Formula; Symmetry; System; Theory; Remark; Result
Ge2C; C222_1; -; r²SCAN; -; "density of states within about 0.4 eV of the Fermi level 0.055 states/eV per atom; shear modulus (Hill average) 93.84 GPa; Young's modulus (Hill average) 220.5 GPa; Poisson's ratio (Hill average) 0.175; longitudinal speed of sound in a polycrystal 6.261 km/s; transverse speed of sound in a polycrystal 3.929 km/s"
NiCo3Ti2SiGe3; P1; uniaxial strain ∥ [100]: +2%, transverse dimensions constant; LDA; -; density of states within about 0.2 eV of the Fermi level 0.814 states/eV per atom
Pb7Gd3; Cmmm; lattice parameters set to Gd3Sn7 values; r²SCAN; -; "density of states within about 0.2 eV of the Fermi level 0.401 states/eV per atom; spin polarisation near the Fermi level -4.59 %; largest spin moment on one atom 7.155 μB"
PdNi2; P2/m; -; GGA-PBEsol; -; volume 12 Å³/atom
PdTe5; C2/m; -; r²SCAN; -; volume 30 Å³/atom
ScLiK2Br6; I4/m; biaxial ε∥ = -0.75%, (001) plane; GGA-PBEsol; -; "energy relative to the unstrained cell 0.467 meV/atom; mean in-plane stress, positive in tension -0.262 GPa"
PtCo2Mo; I4/mmm; -; GGA-PBEsol; -; "density 13.58 g/cm³; mean distance to the nearest neighbour 2.584 Å; lattice constant a 3.751 Å; lattice constant c 7.108 Å; mean distance from the Pt site to its 12 nearest neighbours 2.606 Å"
NpGe3; P4/mmm; -; PBEsol+SOC; -; "density of states within about 0.4 eV of the Fermi level 1.169 states/eV per atom; largest spin moment on one atom 2.347 μB; largest orbital moment on one atom, in size 1.949 μB"
Y2Hf3N4; P-3m1; on the lattice of Sc2Hf3N4; BEEF-vdW; doubtful; density of states within about 0.2 eV of the Fermi level 0.323 states/eV per atom
post-aragonite CaCO3; -; under 2 GPa; r²SCAN; -; "longest distance from C to its first shell of neighbours 1.300 Å; change in volume -2.606 %"
Sn6CuAu3Ni2; P-31m; -; MACE-MPA-0 (machine-learned potential); -; formation energy -0.2 eV/atom
NiTa2Se6; C2/m; at 0.5 GPa; rVV10; -; density of states within about 0.2 eV of the Fermi level 0.200 states/eV per atom